Computed values

compound; space group; theory; result
2H-SnS2; P-3m1; derived from a calculation of effective masses (r²SCAN on HSE06+D3's structure, without spin-orbit coupling); "effective mass of holes in the lightest intralayer direction at the r2SCAN level 4.14 m_e; r2SCAN in-plane hole effective mass anisotropy ratio (max/min) 1.0"
monoclinic ZrYSCl2; C2/m; r2SCAN; calculated Eg (direct) 0.66 eV
monoclinic RbTe4; P2_1/c; HSE06; calculated bandgap 0.75 eV
cubic InRh2Lu; Fm-3m; r2SCAN; ΔHf -0.88 eV atom⁻¹